First-principles data

compound, space group, system, method, remark, result
rhombohedral YOF, #166, boron interstitial, r2SCAN with HSE06 band edges, a lower state may be missing; such peaks were too low in GaN, emission peak if radiative (hole capture at charge +1) 2.05 eV
wurtzite BeO, -, "vacancy on the oxygen sublattice next to fluorine replacing oxygen, charge +1, atom: Be with 2 O at 1.60 Å and 1 F at 2.09 Å, 1.4 Å from the defect", r2SCAN ΔSCF, "such values missed their lab check, which had only other elements", core-level Be 1s binding-energy shift (relative to the perfect crystal) 0.55 eV; initial-state part of the Be 1s shift (relative to the perfect crystal) 1.26 eV; final-state (screening) part of the Be 1s shift (relative to the perfect crystal) -0.71 eV
gas-phase dissociation Al(MeCp)Me2 → Al(MeCp)Me + CH3, -, -, B2GP-PLYP-D3(BJ)//ωB97X-D3(BJ), not checked against measurements, bond dissociation energy at 0 K 3.24 eV
β-Si3N4(0001) with 6.0 NH2 and 6.0 NH per nm², -, "C atom (bonded to 3 H and Zn; one of 2 alike) of intact adsorbed ZnMe2, coverage 0.67 per nm²", HSE06 ΔSCF on r2SCAN+rVV10 geometries, "its lab check passed, but had no case like this", "core-level C 1s binding energy (from the vacuum level of the adsorbate-free surface, calibrated to one measured line) 287.18 eV"
W substituting for Rh at the Σ5 (310)[001] symmetric tilt grain boundary in RhAl with the CsCl structure, -, area per solute atom of 0.84 nm², RPBE, not checked against measurements, Rice-Wang change in the work of separation per solute atom (negative if embrittling) (solute left where the cleavage finds it) 1.47 eV
clean Mo(110), -, "tetrakis(dimethylamido)hafnium adsorbed on a full inhibitor layer of trimethoxy(propyl)silane (bound by Si(nPr)(OMe)3 → SiC5H13O2* + CH2O* + ½ H2; 2.0 per nm²), less one molecule per cell,, lateral cell area 1.54 nm², under 10 Pa of gas", transition-state theory on r2SCAN+rVV10, not checked against measurements; with estimated vibrations, "log10 of the equilibrium fractional coverage by the intact molecule, ignoring reactions (250 °C) -9.0"
a shorted capacitor of wurtzite Al0.67Sc0.33N (0001) between Al(111) electrodes, -, "8 cation planes thick, ordered alloy with zigzag chains of the rarer cation, fcc Al strained to fit the film, abrupt single-domain model, with 1/3 F added for each outermost cation at its top interface, polarized toward the top interface", LDA on r2SCAN+rVV10 geometries, not checked against measurements; an electrode reconstructed, out-of-plane electric field in the film (negative if it opposes the polarization) -0.6 MV/cm
zinc-blende GaAs, #216, -, HSE06, -, on-site force constant of Ga (in any direction) 10.0 eV/Å²
α-quartz SiO2, #154, "oxygen interstitial next to an oxygen interstitial, defect charge 0, C1 point symmetry", r2SCAN, -, bond length O-O (at the defect) 1.206 Å; net spin moment 2 μB
"initially bare MgO(100), after replacing 8.5 O per nm² by 2 F each", -, 1.41 nm² cell, r2SCAN+rVV10, "a rebuilt layer, which a real surface needn't reach; from a provisional projection", mean ICOHP of the intact back bonds to O before the modification (surface Mg bonded to 1 F of the added atoms) -1.41 eV; mean ICOHP of the intact back bonds to O after the modification (surface Mg bonded to 1 F of the added atoms) -1.45 eV
B/Lu co-substituted wurtzite AlN with cation-site fractions of 8.33% B and 8.33% Lu, -, "0 GPa, Al40B4Lu4N48 quasirandom supercell, single configuration, one polar domain", r2SCAN, the same calculation in r2SCAN+rVV10 missed its lab check, "piezoelectric constant d33 6.3 pm/V; piezoelectric constant d31 -2.5 pm/V; piezoelectric constant d15 -2.2 pm/V; piezoelectric constant d33,f of a clamped film (along c) 4.54 pm/V"
glassy InGaZnO4, -, "O atom (bonded to 1 In, 1 Ga and 1 Zn at 1.84 to 2.09 Å), quenched sample no. 2, free of defects", r2SCAN with semicore states, such values missed their lab check; a learned potential made the glass, quadrupole coupling C_Q of ¹⁷O 3.94 MHz
wurtzite AlN, #186, "germanium replacing nitrogen, charge +1, spin 1, about Cs symmetry, nucleus: Al with 4 N at 1.86 to 2.28 Å and 1 Ge at 2.42 Å, 2.42 Å from the atom with the most spin", PBEsol on HSE06 geometries, -, quadrupole coupling eQVzz/h of ²⁷Al 14.4 MHz; net spin on the atom (in its Voronoi cell) 0.100 electrons
"lanthanum-doped Al0.67Sc0.33N, hexagonal BN-like polymorph with planarity enforced, 8.33% cation-site doping", -, "epitaxially strained to the (0001) plane of the wurtzite phase at +1% biaxial strain, single Al28Sc16La4N48 SQS", HSE06 on r2SCAN+rVV10 geometries, not checked against measurements, energy relative to the wurtzite film 243.4 meV per formula unit
gaseous BH, -, name: boron monohydride, ωB97M-V//ωB97X-D3(BJ), -, vertical ionization energy 9.74 eV; adiabatic ionization energy 9.74 eV
a shorted capacitor of polar (Pca21) Hf0.5Zr0.5O2 (001) between Mo(110) electrodes, -, "8 cation planes thick, ordered alloy, bcc Mo strained to fit the film, abrupt single-domain model, polarization counted from cubic fluorite, with 1/2 F added for each outermost cation at its top interface, at the bottom electrode", LDA on r2SCAN+rVV10 geometries, the same calculation in r2SCAN+rVV10 missed its lab check; includes any change in the interface's bonding, change in the electron barrier on polarization switching (pointing away from the electrode minus toward it) 0.13 eV